DFT results

formula  symmetry  case  functional  result
tetragonal SrLaPSe  P4/mmm  -  r2SCAN  density 4.79 g/cm³; energy above competing phases 62 meV/atom; cohesive energy 4.95 eV/atom
ZnHfN2  Pna21  -  r2SCAN  bulk modulus 152 GPa
tetragonal ThTe4(101) surface  I422  -  r²SCAN+rVV10  surface energy 0.39 J/m2
Zr4PbC3Bi  P3m1  (0001) surface  r²SCAN+rVV10  surface energy 0.22 J/m2
orthorhombic TaPt2(101) surface  Pnma  -  r2SCAN  surface energy 2.33 J/m2
LiGdHg7Cd7Te8Se8  Pm  -  r²SCAN+rVV10  bulk modulus 34 GPa
monoclinic Li2ScHfN3  P21/c  -  HSE06  calculated band gap 2.39 eV
cubic LiPtZn2(110) surface  Fm-3m  -  r²SCAN+rVV10  work function 4.36 eV